Computed values

Formula & Space group & Functional & Remark & Enthalpy of formation [eV/atom] \\
\hline
tetragonal Cu$_{6}$NiZn & #123 & DFT (LDA) & doubtful: it includes the strain energy of another functional's geometry & -0.02 \\